First-principles data

r²SCAN predicts that the recoil ejection of GeCl from the surface of Ge(100)-(2×1), with one Cl on each dimer atom (kick along the outward normal to the group GeCl as a whole, which has 3 Ge-Ge bonds to the surface and whose Ge lies 2.03 Å below the highest atom, 1.28 nm² cell at 0 K) (remark: Bader's method divides the host's own bonds unreliably) has a net Bader charge of the kicked germanium atom prior to recoil of 0.48 e and an average net atomic charge (Bader) per Ge atom bonded to it before the recoil is applied of 0.15 e.
r²SCAN gives the recoil ejection of GeH2 from the surface of H-terminated Si0.5Ge0.5(100)-(2×1) (one H per dimer atom) after addition of 2.4 HCl per nm² (center-of-mass impulse on GeH2 along the outward normal, with its Ge atom 3.11 Å below the highest atom and 2 Ge-Ge bonds to the substrate, cell area 1.22 nm², T = 0 K) (remark: Bader's method divides the host's own bonds unreliably) a net Bader charge of the kicked germanium atom prior to recoil of 0.57 e and an average net atomic charge (Bader) per Ge atom bonded to it before the recoil is applied of -0.01 e.